Calculated properties

MoHCl4···BH2Cl product complex formed by gas-phase ligand exchange between MoCl5 and BH3, calculated as a doublet; ωB97X-V; Mo–B bond length (additional bond between the reactants): 2.61 Å; Mo-B Mayer bond order (extra bond between the reactants): 0.21; Mo–H bond length (additional bond between the reactants): 1.85 Å; Mo-H Mayer bond order (extra bond between the reactants): 0.39; Cl–B bond length (additional bond between the reactants): 1.95 Å; Cl-B Mayer bond order (extra bond between the reactants): 0.72
CoAl (space group No. 221), free-standing (110) slab, 4.99 nm thick,, d = 25 ML, current parallel to [1-10], T = 300 K; DFT-PBEsol (remark: not checked against measurements); width-normalized ballistic conductance: 24.5 G₀/nm; ballistic conductance per unit area: 0.380 ×10¹⁵ S/m²; ballistic conductance per unit area relative to bulk: 0.871; bulk-normalized conductivity (CRTA, same τ as bulk): 0.741
amorphous Al2O3 with a surface OH density of 7.2 nm⁻², Si atom (bonded to F and 3 C) of intact adsorbed SiMe3F, areal coverage of 0.90 per square nanometer; r2SCAN+rVV10 (remark: one small patch, and a learned potential made the glass; the surface is metastable, as it has a lower form); Si–F bond length: 1.67 Å; minimum Si–C bond length: 1.84 Å; largest bond length d(Si–C): 1.85 Å; height h above the top non-H atom of the adsorbate-free slab: 1.1 Å
amorphous Si3N4 surface with 4.3 NH2 and 4.3 NH groups per nm² after MoOF4 reacts with N-H* to form N-MoOF3* and release HF, H2 adsorbed, cell footprint 1.16 nm²; HSE06-D3(BJ)//r2SCAN+rVV10 (remark: not checked against measurements; one patch of a glass that a learned potential made; the slab has a lower form); molecular ΔE_ads (negative for binding): -0.11 eV